Calculated properties

Compound & Symmetry & Case & Method & Remark & Result \\
\hline
the reaction Ni(iPr-amd)2* → Ni(CH3CH(CH3)NC(CH3)NC(CH3)CH3)(iPr-amd)* + H* on Al/Ni-terminated NiAl(110) precovered with 21.9 Ni per nm² & - & 1.64 nm² cell, iPr-amd: N,N'-diisopropylacetamidinate & RPBE//rev-vdW-DF2 & may include the slab's own magnetism; the program warned about an electronic state; the clean surface was searched harder than the layer; it binds differently on the clean surface & transition-state energy relative to that on the clean surface, both referenced to the gas phase -2.09 eV \\
4H-SiC(0001), with one H on each top Si atom & - & etch step (*C)3Si• + C2F6(g) → (*C)3SiF + CF3(CF2)(g) (the dangling bond taking F from C2F6), 0.98 nm² cell & r2SCAN+rVV10 & this method missed its lab check on barriers; on the hexagonally stacked one of this polytype's two terraces; semilocal DFT tends to lower or remove radicals' barriers & energy barrier from the adsorbed reactants to the transition state 0.93 eV; saddle-point energy relative to the separated-reactant asymptote 0.71 eV; transition-state energy relative to the adsorbed products 2.27 eV; max(E$_{later}$ − E$_{earlier}$) over all pairs of states on the reaction pathway, desorption included 0.93 eV \\
c-In$_2$O$_3$ & - & Mg substituting for In ($\mathrm{Mg_{In}}$), In site with O coordination number 6 and average bond distance 2.19 Å, supercell moment 1 μB for charge 0, 0 μB for charge -1, metastable atomic arrangement for charge -1 & r²SCAN & the same atoms are lower as another defect; from an extrapolated curve; such barriers missed their lab check, and real ones can be far lower & electron capture barrier from Marcus theory (initial charge state 0) 0.19 eV \\
bulk crystalline SnF$_4$ & I4/mmm & etch reaction SnF4(s) + 2 H2(g) → SnH2F2(g) + 2 HF(g) & r2SCAN+rVV10 & - & ΔE$_{rxn}$ per atom removed (overall reaction) 2.69 eV \\
monoclinic HfO$_2$ & P2$_1$/c, no. 14 & vacancy–Nb defect pair ($\mathrm{v_{O}}$–$\mathrm{Nb_{Hf}}$), charge 0, spin 1/2, on the O site with 4 Hf at a mean 2.20 Å, about C1 symmetry, nucleus: Nb with 6 O at 2.04 to 2.24 Å, part of the defect and with the most spin & r2SCAN on HSE06 geometries & transition-metal guests' couplings missed their lab check; the orbital term is left out, and may be large; in a test radical the isotropic part was over 25% off the all-electron value & anisotropic hyperfine constant b of ⁹³Nb (A∥ = a + 2b) -78.6 MHz \\
Si(100)-(2×1):NH$_2$,H (1 NH$_2$ + 1 H per dimer, all NH$_2$ on one side of the row) & - & reaction N-H* + ZrCp(NMe2)3 → N-Zr(C5H5)(NMe2)2* + HNMe2 (first ligand exchange), computational cell spanning 1.18 nm^2 & HSE06-D3(BJ)//r2SCAN+rVV10 & not checked against measurements & E$_{ads}$ before reaction (negative = bound) -0.82 eV; energy of the separated products relative to the separated reactants -0.79 eV; ΔE (separated reactants → adsorbed products, before desorption) -0.93 eV; volatile by-product desorption energy 0.14 eV \\
In-Ga-Zn oxide (amorphous, 10:1:1 metal atomic ratio) & - & O atom (bonded to 1 In and 2 Ga; 3.01 Å from the defect) at an O vacancy (charge 0; the missing O was bonded to 2 Ga and 1 Zn; nearest metals Ga at 1.5 Å, Ga at 1.7 Å, Zn at 2.1 Å, Ga at 3.2 Å and In at 3.5 Å) & HSE06 on r2SCAN geometries & such values missed their lab check; a learned potential made the glass; it may ionize in a larger cell & C_Q(¹⁷O) 7.01 MHz \\
amorphous form of HfOF$_2$ & - & ligand transfer F* + HCl → Cl* + HF, which hands Cl to a top Hf atom (originally bonded to 6 F), in-plane supercell area: 1.39 nm2 & RPBE//r2SCAN+rVV10 & r2SCAN+rVV10 missed its lab check on barriers; one site of one small amorphous model; the barrier may be largely the molecule's release from another site & intrinsic activation energy (relative to the adsorbed reactant) 0.57 eV; saddle-point energy relative to the separated reactants 0.51 eV; E$_{TS}$ − E$_{products}$(ads) 0.11 eV; largest cumulative energy rise from any state to a later one on the reaction and desorption pathway 0.57 eV \\